First-principles data

Y3MgPd4 (P4/mmm) by r²SCAN -> plasma frequency 5.17 eV, r.m.s. Fermi speed 6.49 ×10⁵ m/s, resistivity–mean free path product (ρλ) 12.3 ×10⁻¹⁶ Ω m², minimum plasma frequency 5.03 eV, ħω_p (max) 5.43 eV, figure of merit ρλ along the optimal transport axis 11.0 ×10⁻¹⁶ Ω m²
In8Sb (I4/mmm) by r²SCAN -> plasma frequency 7.39 eV, r.m.s. Fermi speed 11.2 ×10⁵ m/s, resistivity–mean free path product (ρλ) 10.6 ×10⁻¹⁶ Ω m², minimum plasma frequency 7.27 eV, ħω_p (max) 7.64 eV, figure of merit ρλ along the optimal transport axis 10.1 ×10⁻¹⁶ Ω m²
La2Pd21Si6 (Fm-3m) by r²SCAN -> plasma frequency 2.70 eV, r.m.s. Fermi speed 3.08 ×10⁵ m/s, resistivity–mean free path product (ρλ) 25.2 ×10⁻¹⁶ Ω m²
Cu2MgAlSe4 (I-42m) by r²SCAN -> plasma frequency 2.15 eV, r.m.s. Fermi speed 2.48 ×10⁵ m/s, resistivity–mean free path product (ρλ) 29.2 ×10⁻¹⁶ Ω m², minimum plasma frequency 1.66 eV, ħω_p (max) 2.36 eV, figure of merit ρλ along the optimal transport axis 25.0 ×10⁻¹⁶ Ω m²
CaCuBi (P6_3/mmc) by r²SCAN+rVV10 -> plasma frequency 0.71 eV, r.m.s. Fermi speed 3.79 ×10⁵ m/s, resistivity–mean free path product (ρλ) 440 ×10⁻¹⁶ Ω m², minimum plasma frequency 0.34 eV, ħω_p (max) 0.84 eV, figure of merit ρλ along the optimal transport axis 332 ×10⁻¹⁶ Ω m²
Mg3HfPt2 (Pmc21) by r²SCAN -> plasma frequency 3.85 eV, r.m.s. Fermi speed 4.69 ×10⁵ m/s, resistivity–mean free path product (ρλ) 16.7 ×10⁻¹⁶ Ω m², minimum plasma frequency 2.82 eV, ħω_p (max) 4.80 eV, figure of merit ρλ along the optimal transport axis 11.1 ×10⁻¹⁶ Ω m²
Y7Pd2S2 (Imm2) by r²SCAN -> plasma frequency 1.91 eV, r.m.s. Fermi speed 2.17 ×10⁵ m/s, resistivity–mean free path product (ρλ) 31.4 ×10⁻¹⁶ Ω m², minimum plasma frequency 1.04 eV, ħω_p (max) 2.81 eV, figure of merit ρλ along the optimal transport axis 15.6 ×10⁻¹⁶ Ω m²
Sc3WMn8 (P1) by r²SCAN -> plasma frequency 1.07 eV, r.m.s. Fermi speed 0.96 ×10⁵ m/s, resistivity–mean free path product (ρλ) 44.7 ×10⁻¹⁶ Ω m², minimum plasma frequency 0.91 eV, ħω_p (max) 1.19 eV, figure of merit ρλ along the optimal transport axis 38.3 ×10⁻¹⁶ Ω m²